Calculated properties

amorphous In<sub>2</sub>O<sub>3</sub>, O atom (bonded to 3 In; 3.31 Å from the defect) at an O vacancy (charge +2; the missing O was bonded to 3 In; nearest metals In at 2.3 Å, In at 2.4 Å, In at 3.3 Å, In at 3.4 Å and In at 4.0 Å) by HSE06 on r²SCAN geometries (remark: such values missed their lab check; a learned potential made the glass; includes a lasting rearrangement of the glass) => oxygen-17 quadrupolar coupling C_Q 4.38 MHz
TiSi<sub>2</sub> (space group Fddd, no. 70), yttrium impurity atoms dissolved, Δμ<sub>i</sub> ≤ 0 and vacancy E<sub>f</sub> ≥ 0 as the only bounds on the rich limits, no limits from other compounds by PBEsol on r²SCAN geometries (remark: the same calculation in r2SCAN missed its lab check; this route is in doubt) => equilibrium E<sub>a</sub> for Ti-vacancy-assisted diffusion from the ground-state site, Ti-rich 8.64 eV, equilibrium E<sub>a</sub> for Ti-vacancy-assisted diffusion from the ground-state site, Si-rich 5.93 eV
reaction Al(N(CH3)2)3* → Al(N(CH3)2)2* + N(CH3)2* on Al-terminated θ-CuAl2(001) precovered with 3.8 N(CH3)2 per nm², surface cell area 1.83 nm² by harmonic transition-state theory on RPBE//rev-vdW-DF2 (remark: the surface itself rearranges; the layer rearranges into a higher form than its reference, and a lower one may exist; may be too fast, as any rise to the separated fragments isn't counted) => log10 of the probability of reaction per impinging gas molecule at 300 °C, provided the layer does not block it -38.9
H/Si(100)-(2×1) with one H at each end of every dimer, reaction Si-H* + BEt3 → Si-BEt2* + C2H6 (ligand exchange on a hydrogen-ended surface), 1.18 nm² supercell by HSE06-D3(BJ)//r²SCAN+rVV10 with a ωB97M-V cluster correction (remark: not checked against measurements) => pre-reaction adsorption energy (negative = energetically favorable) -0.55 eV, E(separated products) − E(separated reactants) -0.27 eV, E(adsorbed products before desorption) − E(separated reactants) -0.48 eV, ΔE for desorption of the volatile product 0.21 eV
polar orthorhombic (Pca21) HfO<sub>2</sub> with Y on 6.25% of the cation sites and Nb on 6.25% of the cation sites, (001) layer under equibiaxial strain of -2%, one Hf<sub>28</sub>Y<sub>2</sub>Nb<sub>2</sub>O<sub>64</sub> special quasi-random cell, domain-wall-free switching with interchange of spacer and polar sublayers by DFT-r2SCAN (remark: not checked against measurements) => switching barrier E<sub>b</sub> 72.8 meV per formula unit, end-point energy difference of the switching path (final minus initial) at fixed dopant arrangement -1.4 meV per formula unit, spontaneous polarization P<sub>s</sub> (half the switched charge along c) 58.4 μC cm⁻²
rutile (TiO<sub>2</sub>), defect pair of an aluminum atom occupying a titanium lattice site and a gallium atom occupying a titanium lattice site, charge -1, spin 1/2, about C1 symmetry, nucleus: O with 3 Ti at 1.94 to 1.98 Å, 2.73 Å from the atom with the most spin, mean of 2 alike by r²SCAN on HSE06 geometries (remark: this charge is never the stable one; in a test radical the isotropic part was over 25% off the all-electron value) => Fermi contact hyperfine coupling a<sub>iso</sub> of ¹⁷O -4.22 MHz, ¹⁷O anisotropic HFCC A<sub>aniso</sub> (A∥ = A<sub>iso</sub> + 2A_aniso) -4.59 MHz
a-HfSiO<sub>4</sub>, reaction Si-O + H2S → Si-SH + H-O of one molecule with one Si-O bond, lowest of all such bonds tested by r²SCAN+rVV10 (remark: this method missed its lab check on reaction energies; a learned potential made the glass; the search is unsure in glasses with a metal; the attacked bond doesn't fully break) => overall reaction energy from the free gas molecule and guest-free glass to the product (negative if downhill) -0.25 eV
gas-phase DEA channel La(OAc)<sub>3</sub> + e⁻ → La(OAc)<sub>2</sub> + OAc⁻ by ωB97M-V//ωB97X-D3(BJ) (remark: not checked against measurements) => E<sub>th</sub> (thermochemical, 0 K) 2.88 eV
V_O–H complex near the a-SiO<sub>2</sub>/a-InGaZnO<sub>4</sub> interface, 3.1 Å into the a-InGaZnO<sub>4</sub> from interface 2 by DFT-HSE06 (remark: one site in one model; a metastable level; the glass itself may hold the carrier; the passivant doesn't stay bonded at the defect; its depth differs with its charge; this method missed its lab check) => Fermi level above the amorphous InGaZnO<sub>4</sub> VBM at which charge states +2 and +1 have equal formation energy 1.93 eV
AlN (space group F-43m, no. 216), (111) slab, 20.2 Å slab with stepped termination, surface cell a = 6.18 Å, b = 6.18 Å, γ = 60°, one of its two surfaces, N site at depth 1.00 Å from the outermost atom by DFT-r2SCAN (remark: may depend on the slab's thickness) => net Bader charge -2.35 e, shortest N-Al interatomic distance 1.776 Å
gaseous GeCl3(OSiH3), name: trichloro(siloxy)germane by binary-encounter-Bethe (BEB) theory on G0W0 levels//ωB97X-D3(BJ) (remark: not checked against measurements) => σ<sub>ion</sub> (total, electron impact, 12 eV) 0.000834 Å², σ<sub>ion</sub> (total, electron impact, 15 eV) 1.85 Å², σ<sub>ion</sub> (total, electron impact, 20 eV) 6.26 Å², σ<sub>ion</sub> (total, electron impact, 30 eV) 12.4 Å², σ<sub>ion</sub> (total, electron impact, 50 eV) 17.2 Å², σ<sub>ion</sub> (total, electron impact, 70 eV) 18.1 Å²
gaseous Ir(NMe2), name: (dimethylamido)iridium by binary-encounter-Bethe (BEB) theory on G0W0 levels//ωB97X-D3(BJ) (remark: not checked against measurements) => total electron ionization (EI) cross-section maximum 17.3 Å², energy of the electron-impact ionisation cross-section maximum 68 eV
Ge, tungsten at a substitutional site, at the measured lattice, charge -1, spin 1/2, about D2d symmetry, nucleus: Ge with 1 W at 2.45 Å and 3 Ge at 2.45 to 2.46 Å, 2.45 Å from the atom with the most spin, mean of 4 alike by DFT-HSE06 => spin density integrated over the atom's Voronoi cell 0.006 electrons, l = 0 projected spin population in the atom's PAW sphere -0.006 electrons, atomic p spin population ρ<sub>p</sub> (PAW sphere) -0.016 electrons, d contribution to the site's PAW-sphere spin magnetisation 0.008 electrons
TaN (space group P-6m2, no. 187), self-supporting film (orientation (0001), thickness 3.03 nm), 21 atomic planes, both outermost planes Ta, [11-20] transport at 300 K by PBEsol + non-self-consistent spin-orbit coupling on rescaled r²SCAN geometries (remark: not checked against measurements; functionals differ widely on its moments) => ballistic electrical conductance per unit width with a rigid -0.2 eV shift of the Fermi level 10.9 G₀/nm, ballistic electrical conductance per unit width with a rigid -0.1 eV shift of the Fermi level 9.92 G₀/nm, ballistic electrical conductance per unit width with a rigid +0.1 eV shift of the Fermi level 7.19 G₀/nm, ballistic electrical conductance per unit width with a rigid +0.2 eV shift of the Fermi level 6.02 G₀/nm
Al3Ir (space group P63/mmc), free-standing 3.1 nm thick (0001) film, 24 atomic layers, both faces Al-terminated and cut 1.32 Å above the next Al/Ir layer by DFT-r2SCAN (remark: magnetic here, unlike the bulk, perhaps spuriously) => relaxed d_1,2 (top layer = 1) 1.195 Å, relaxed d_2,3 (top layer = 1) 1.373 Å, relaxed d_3,4 (top layer = 1) 1.221 Å
gaseous PF5, name: phosphorus pentafluoride by G0W0@ωB97X-D3(BJ)//ωB97X-D3(BJ) (remark: not checked against measurements) => E<sub>B</sub> of occupied level 8 (numbered from the HOMO, degenerate levels grouped) 21.0 eV, E<sub>B</sub> of occupied level 9 (numbered from the HOMO, degenerate levels grouped) 24.1 eV, E<sub>B</sub> of occupied level 10 (numbered from the HOMO, degenerate levels grouped) 38.2 eV, E<sub>B</sub> of occupied level 11 (numbered from the HOMO, degenerate levels grouped) 38.9 eV, E<sub>B</sub> of occupied level 12 (numbered from the HOMO, degenerate levels grouped) 39.9 eV
a-La<sub>2</sub>O<sub>3</sub>, reaction La-O + NH3 → La-NH2 + H-O of one molecule with one La-O bond, at one representative 2.34 Å La–O bond, attacked La coordinated by 7 O, leaving O by 4 La at 96°, 102° and 102° to that bond by r²SCAN+rVV10 (remark: a learned potential made the glass; other bonds change too) => ΔE<sub>ZPE</sub> (free gas + empty glass → pre-reactive complex) 0.10 eV
Q³ α-cristobalite SiO<sub>2</sub>(101) surface (4.9 SiOH nm⁻²), band of the O-H stretch of hydrogen-bonded OH bonded to Hf and Si (one mode per cell) at the reacting site before the step O-HfCl3* + MeOH → O-HfCl2(OMe)* + HCl (earlier: HfCl4 binds at O-H and loses Cl as HCl), cell area 1.6 nm² by r²SCAN+rVV10 => mean bond distance of the stretching bonds 0.978 Å, Cartesian spring constant between the bonded atoms along the internuclear axis 42.9 eV/Å², hydrogen-bonded H···O separation 2.15 Å
diamond (C), defect pair of nitrogen at a substitutional site and sulfur at a substitutional site, charge 0, spin 1/2, about Cs symmetry, nucleus: C with 4 C at 1.51 to 1.55 Å, 3.95 Å from the atom with the most spin by r²SCAN on HSE06 geometries (remark: this charge is never the stable one; in a test radical the isotropic part was over 25% off the all-electron value) => ¹³C Fermi contact term a 36.8 MHz, b(¹³C) (where A∥ = a + 2b) 1.04 MHz
amorphous Ga2O3, O atom (neighbours Ga at 1.81 Å (which has 4 O), Ga at 1.85 Å (5 O), Ga at 1.96 Å (3 O); 2.5 Å from the defect) at an O vacancy (charge 0; the missing O was bonded to 2 Ga; nearest metals Ga at 1.4 Å, Ga at 1.6 Å, Ga at 2.7 Å, Ga at 3.6 Å and Ga at 3.6 Å) by LAK with a full core hole on r²SCAN geometries (remark: such values missed their lab check; a learned potential made the glass) => change in oxygen K-edge X-ray absorption onset energy from that of the same atom without the defect -0.08 eV, shift of the intensity-weighted mean energy of the O K-edge absorption vs. the same atom with the defect absent -0.04 eV
a-ZnSnO<sub>3</sub>, reaction Zn-O + HF → Zn-F + H-O of one molecule with one Zn-O bond, one representative 2.09 Å bond, the attacked zinc having 5 O neighbours and the leaving O having 2 Sn and 1 Zn neighbours at 97° and 122° from the bond, in the reacted configuration by r²SCAN+rVV10 (remark: a learned potential made the glass; other bonds change too; the molecule falls apart with no barrier; the attacked bond doesn't fully break) => distance of the departing oxygen atom from the attacked zinc atom 2.54 Å, Zn(attacked)–F(molecule) distance 2.04 Å, r(F_mol···H_transferred) 1.39 Å, distance d(O–H) between the leaving and transferred atoms 1.02 Å
the reaction Ru(CO)4* → Ru(CO)3* + CO* on Ru(0001) precovered with 7.9 NH per nm², 1.02 nm² cell by harmonic transition-state theory on r²SCAN+rVV10//rev-vdW-DF2 (remark: the same calculation in rev-vdW-DF2 missed its lab check on clean surfaces' barriers; a ligand is bound by another atom than usual; the layer rearranges into a higher form than its reference, and a lower one may exist; may be too fast, as any rise to the separated fragments isn't counted) => log10 of the forward rate coefficient in s⁻¹ at 200 °C 11.1, log10 of the forward rate coefficient in s⁻¹ at 300 °C 11.8, log10 of the forward rate coefficient in s⁻¹ at 400 °C 12.4
amorphous In-Ga-Zn oxide (In:Ga:Zn = 1:1:2), O atom (bonded to 1 Ga and 2 Zn; 3.89 Å from the defect) at interstitial H (charge -1; as a hydroxyl; nearest metals Zn at 2.5 Å, Ga at 2.5 Å, Zn at 2.6 Å, Ga at 2.7 Å and Zn at 2.8 Å) by DFT-r2SCAN (remark: not checked against measurements; a learned potential made the glass; metals trap two of the electrons, and in HSE06 such forms are almost never as stable as charge +1; includes a lasting rearrangement of the glass; without the cell's charged background, about 0.2 eV higher per unit of positive charge; with the core hole its sign may differ) => initial-state chemical shift of the O 1s binding energy from its mean in the defect-free film -0.07 eV, initial-state O 1s core-level binding energy shift relative to the same atom in the defect-free structure 0.07 eV
one Ca atom on free-standing monolayer 1H-MoTe2 with one Mo vacancy, where it lands by r²SCAN+rVV10 => Bader effective charge of Ca, positive for electron loss 1.41 e, atomic moment of calcium by Hirshfeld analysis 0.00 Bohr magnetons, net magnetic moment (spin) 0.0 Bohr magnetons, nearest-neighbour Ca–Te distance 2.89 Å
α-phase Ga<sub>2</sub>O<sub>3</sub> (space group R-3c) with 3.12% of the Ga atoms replaced by Ce (1.3×10²¹ cm⁻³), periodic dopants in the neutral charge state, lattice vectors of the r2SCAN-relaxed undoped host, spin-orbit effects omitted by DFT-r2SCAN (remark: not checked against measurements; dopant states pin the Fermi level, so the carrier count is an estimate; the valence band edge is ill-defined) => calculated mean energy of the in-gap dopant band (minority spin, VBM = 0) 0.18 eV, calculated bottom of the dopant-induced minority-spin band in the bandgap, referenced to the top of the valence band 0.03 eV, calculated upper edge of the minority-spin impurity band in the gap, measured from the valence band maximum 0.27 eV, band filling of the minority-spin impurity states in the gap 100 %, Ce contribution to the minority-spin impurity band in the band gap 7 %, total projected weight on Ce's neighbors of the in-gap impurity states in the minority spin channel 45 %
Ta(110) (clean surface), C atom (in CH3; bonded to 3 H, and to 3 Ta of the surface) of reacted AlMe3 (split into C2H5Al (on Ta), H (on Ta) and CH3 (on Ta)), adsorbed at a surface density of 0.81 × 10¹⁴ per cm² by r²SCAN+rVV10 (remark: other products may be lower) => shortest C–H bond length 1.11 Å, max. C-H bond distance 1.12 Å, shortest adsorbate–surface C–Ta distance 2.37 Å, longest C–Ta(surf) bond length 2.48 Å, height z (z = 0 at the top heavy atom of the adsorbate-free surface) 1.8 Å
isolated Mg adatom on Ni(100) by RPBE (remark: the same calculation in r2SCAN+rVV10 missed its lab check on barriers) => lowest hopping diffusion barrier 0.321 eV
the gas-phase dissociation BMe3(NHMe2) → BMe3 + HNMe2 by ωB97M-V//ωB97X-D3(BJ) (remark: not checked against measurements) => BDE(0 K) 0.73 eV
clean monoclinic ZrO<sub>2</sub>(-111) surface, I atom (bonded to Zr of the surface) of intact adsorbed SiH2I2, adsorbed at a surface density of 0.75 × 10¹⁴ per cm² by r²SCAN+rVV10 (remark: partly dissociated, with a bond stretched by over 18%; at best metastable, as a reacted form is lower) => d(I–Zr_surf) 3.01 Å, height z (z = 0 at the top heavy atom of the adsorbate-free surface) 1.4 Å
gaseous Al(iPr)3, name: triisopropylaluminium by binary-encounter-Bethe (BEB) theory on G0W0 levels//ωB97X-D3(BJ) (remark: not checked against measurements) => electron-impact ionisation rate coefficient for Maxwellian electrons at kT = 2 eV 8.6e-16 m³/s, electron-impact ionisation rate coefficient for Maxwellian electrons at kT = 3 eV 6.7e-15 m³/s, electron-impact ionisation rate coefficient for Maxwellian electrons at kT = 5 eV 4.3e-14 m³/s, electron-impact ionisation rate coefficient for Maxwellian electrons at kT = 10 eV 2.2e-13 m³/s
the aqueous cleavage of the Ge-Ge bond of Ge(GeH3)(OH)F-GeH3 (a cluster model of germanium) by water, 3 further explicit waters, in pure water, an alternative to the lowest path found, direct path with no adduct by ωB97M-V/C-PCM//B3LYP-D4 (remark: this method missed its lab check; ωB97M-V's barriers for Ge and SiGe are far above those from measured etch rates) => free energy of activation ΔG<sub>act</sub> (25 °C, max. rise from reactants or any prior minimum) 150.9 kJ mol⁻¹
near-interface N_O in an a-Al<sub>2</sub>O<sub>3</sub>/a-InGaZn<sub>4</sub>O<sub>7</sub> stack, at a depth of 2.3 Å in amorphous Al<sub>2</sub>O<sub>3</sub> from interface 1, 4-fold coordinated by Al by DFT-HSE06 (remark: one site in one model; this method missed its lab check) => effective correlation energy U_eff at charge state 0 0.17 eV